Simulation summary

Task: estimate the r²SCAN with spin–orbit coupling result for n-type carriers in monoclinic CdMg2Te3 in No. 9.
Answer: Seebeck coefficient α for a doping density of 1e+18/cm³ at 300 K -275 uV/K, Seebeck coefficient α for a doping density of 1e+19/cm³ at 300 K -108 uV/K and Seebeck coefficient α for a doping density of 1e+20/cm³ at 300 K -28 uV/K

Q: What does r2SCAN give for tetragonal Rh2BaP2 in No. 139?
A: The T_c (μ* = 0.10) is 2.8 K and the T_c (μ* = 0.16) is 0.97 K.

Q: What does r2SCAN give for PbFCl-type barium chlorofluoride?
A: The specific heat capacity at constant volume c_V (T = 298 K) is 0.370 J g⁻¹ K⁻¹.

Task: estimate the r2SCAN result for tetragonal Ni16La7 in No. 121.
Answer: superconducting gap Δ 0.040 meV, λ_L 130 nm, ξ 650 nm, renormalized Sommerfeld coefficient γ_0(1 + λ_ep) 50 mJ/(K² mol of formula units), D(E_F) including both spins 0.64 per eV per atom and plasma frequency ω_p 1.8 eV